Simulation summary

At the r²SCAN+rVV10 level, Sn$_6$Te$_3$Se$_2$S (C2/m, No. 12) shows a nearest neighbours (Sn–S) of 2.94 Å, a nearest neighbours (Sn–Se) of 3.00 Å and a nearest neighbours (Sn–Te) of 3.13 Å.
According to r²SCAN+rVV10, K4BiPu3S8 (R-3m) has a nearest neighbours (Pu–S) of 2.81 Å, a nearest neighbours (Bi–S) of 2.84 Å and a nearest neighbours (K–S) of 3.17 Å.
According to r²SCAN+rVV10, PaTe$_2$I$_2$ (C2/m, No. 12) has a nearest neighbours (Te–Te) of 2.76 Å and a nearest neighbours (Pa–I) of 3.13 Å.
At the r²SCAN+rVV10 level, CsCuPuCl6 (C2) shows a nearest neighbours (Cu–Cl) of 2.32 Å, a nearest neighbours (Pu–Cl) of 2.62 Å and a nearest neighbours (Cs–Cl) of 3.35 Å.
At the r²SCAN+U level, PuAmO$_3$ (Pnma, No. 62) shows a nearest neighbours (Pu–O) of 2.26 Å and a nearest neighbours (Am–O) of 2.38 Å.
According to r2SCAN, SrZn$_2$Sn$_2$ (P4/nmm, No. 129) has a nearest neighbours (Zn–Sn) of 2.62 Å and a nearest neighbours (Sr–Sn) of 3.52 Å.
At the r2SCAN level, TaRh$_2$Pt$_4$ (C2/m, No. 12) shows a nearest neighbours (Rh–Pt) of 2.71 Å, a nearest neighbours (Ta–Rh) of 2.73 Å and a nearest neighbours (Ta–Pt) of 2.74 Å.
According to r2SCAN, orthorhombic AmZr2F11 (Ibam) has a nearest neighbours (Zr–F) of 2.04 Å and a nearest neighbours (Am–F) of 2.37 Å.
At the r²SCAN+rVV10 level, AsP (P2/m) shows a nearest neighbours (P–P) of 2.22 Å and a nearest neighbours (As–P) of 2.35 Å.
According to r2SCAN, LiThBiS (P4/nmm) has a nearest neighbours (Th–S) of 2.81 Å and a nearest neighbours (Li–Bi) of 2.89 Å.
According to r2SCAN, YAgSnS3 (Pnma) has a nearest neighbours (Ag–S) of 2.42 Å, a nearest neighbours (Sn–S) of 2.56 Å and a nearest neighbours (Y–S) of 2.72 Å.
According to r²SCAN+rVV10, Eu(SH)I (P6$_3$mc, No. 186) has a nearest neighbours (H–S) of 1.34 Å, a nearest neighbours (Eu–S) of 2.90 Å and a nearest neighbours (H–I) of 3.12 Å.
According to r2SCAN, BaCaNb$_4$O$_{12}$ (P4/mmm, No. 123) has a nearest neighbours (Nb–O) of 1.95 Å, a nearest neighbours (Ca–O) of 2.74 Å and a nearest neighbours (Ba–O) of 2.80 Å.
At the r2SCAN level, Cs3AgTe2O8 (P-3m1) shows a nearest neighbours (Te–O) of 1.81 Å, a nearest neighbours (Ag–O) of 2.52 Å and a nearest neighbours (Cs–O) of 2.88 Å.
At the r2SCAN level, K$_2$BaBe$_2$F$_8$ (R$\bar{3}$m, No. 166) shows a nearest neighbours (Be–F) of 1.55 Å, a nearest neighbours (Ba–F) of 2.66 Å and a nearest neighbours (K–F) of 2.72 Å.
At the r2SCAN level, AgI$_3$O$_8$ (Pnc2, No. 30) shows a nearest neighbours (I–O) of 1.79 Å and a nearest neighbours (Ag–O) of 2.41 Å.
At the r2SCAN level, Mn$_6$CoRu$_5$ (Immm, No. 71) shows a nearest neighbours (Mn–Co) of 2.51 Å and a nearest neighbours (Mn–Ru) of 2.55 Å.
At the r²SCAN+rVV10 level, C$_3$H$_6$N$_4$O (P2$_1$/c, No. 14) shows a nearest neighbours (H–O) of 0.99 Å, a nearest neighbours (C–H) of 1.08 Å, a nearest neighbours (N–N) of 1.29 Å and a nearest neighbours (C–N) of 1.32 Å.
According to r2SCAN, RbYbZrF$_7$ (Cmcm, No. 63) has a nearest neighbours (Zr–F) of 2.04 Å, a nearest neighbours (Yb–F) of 2.26 Å and a nearest neighbours (Rb–F) of 2.96 Å.
According to r2SCAN, TaV$_2$Mo$_6$ (P$\bar{1}$, No. 2) has a nearest neighbours (V–V) of 2.62 Å, a nearest neighbours (V–Mo) of 2.64 Å, a nearest neighbours (Mo–Mo) of 2.69 Å and a nearest neighbours (Ta–Mo) of 2.71 Å.
At the r2SCAN level, YbMnSb$_2$ (P4/nmm, No. 129) shows a nearest neighbours (Mn–Sb) of 2.75 Å, a nearest neighbours (Sb–Sb) of 3.05 Å and a nearest neighbours (Yb–Sb) of 3.23 Å.
At the r2SCAN level, NiPt (P2/m, No. 10) shows a nearest neighbours (Ni–Ni) of 2.51 Å and a nearest neighbours (Ni–Pt) of 2.55 Å.
At the r2SCAN level, Cr$_2$SbS$_2$ (P2$_1$/m, No. 11) shows a nearest neighbours (Cr–S) of 2.32 Å and a nearest neighbours (Cr–Sb) of 2.74 Å.
At the r2SCAN level, CaSO$_3$ (P2$_1$/c, No. 14) shows a nearest neighbours (S–O) of 1.52 Å and a nearest neighbours (Ca–O) of 2.35 Å.
According to r2SCAN, YHfGa$_3$ (Cmcm, No. 63) has a nearest neighbours (Ga–Ga) of 2.36 Å, a nearest neighbours (Hf–Ga) of 2.73 Å and a nearest neighbours (Y–Ga) of 3.06 Å.
At the r²SCAN+U+rVV10 level, RbLiFe$_2$Br$_8$ (C2/m, No. 12) shows a nearest neighbours (Fe–Br) of 2.34 Å, a nearest neighbours (Li–Br) of 2.66 Å and a nearest neighbours (Rb–Br) of 3.43 Å.
At the r2SCAN level, Y5MgS6 (C2/m) shows a nearest neighbours (Mg–S) of 2.62 Å and a nearest neighbours (Y–S) of 2.73 Å.
According to r2SCAN, CdRu$_2$O$_6$ (P$\bar{3}$1m, No. 162) has a nearest neighbours (Ru–O) of 1.94 Å and a nearest neighbours (Cd–O) of 2.31 Å.
At the r²SCAN+rVV10 level, C$_{10}$H$_{10}$Br$_4$Cl$_2$N$_2$O$_2$U (P$\bar{1}$, No. 2) shows a nearest neighbours (N–H) of 1.02 Å, a nearest neighbours (H–C) of 1.08 Å, a nearest neighbours (C–C) of 1.37 Å, a nearest neighbours (C–Cl) of 1.71 Å, a nearest neighbours (U–O) of 1.78 Å and a nearest neighbours (H–Br) of 2.62 Å.
At the r²SCAN+rVV10 level, CsRbAgP (P2$_1$/m, No. 11) shows a nearest neighbours (Ag–P) of 2.44 Å, a nearest neighbours (Rb–P) of 3.49 Å and a nearest neighbours (Cs–Rb) of 3.60 Å.
According to r2SCAN, NbCoRu$_2$ (Amm2, No. 38) has a nearest neighbours (Co–Ru) of 2.63 Å, a nearest neighbours (Ru–Ru) of 2.63 Å, a nearest neighbours (Nb–Co) of 2.66 Å and a nearest neighbours (Nb–Ru) of 2.67 Å.
At the r2SCAN level, BaSrAu (Pbca) shows a nearest neighbours (Sr–Au) of 3.19 Å and a nearest neighbours (Ba–Au) of 3.29 Å.